formula  case  method  remark  shortest bond length Al-O [Å]  longest bond length Al-O [Å]
bare alpha-Al2O3 (0001)  surface Al atom (bonded to 6 O; 0.6 Å below the adsorbate-free surface's top heavy atom) beside intact adsorbed AlEt3, surface concentration Γ = 0.73 nm⁻²  r2SCAN+rVV10  at best metastable, as a reacted form is lower  1.73  2.24